DFT results

According to rev-vdW-DF2, the band of the bend of OH bonded to Ru (mixed with the torsion of OH bonded to Si; one mode per cell) at the reacting site after the step O-Ru(C5H5)(CO)2* + H2O → O-Ru(OH)(CO)2* + CpH (earlier: RuCpEt(CO)2 binds at O-H and loses Et as C2H6) on Q³ α-cristobalite SiO2(101) surface (4.9 SiOH nm⁻²) (in-plane cell area of 1.6 nm²) (remark: such values missed their lab check in r2SCAN+rVV10; the product may have lower forms) has a band position (harmonic approximation) of 818 cm^-1.